Simulation summary

CoCuF6Sr (space group No. 5)
functional: r2SCAN+U and HSE06
elastic stiffness constant C46: -10.0 GPa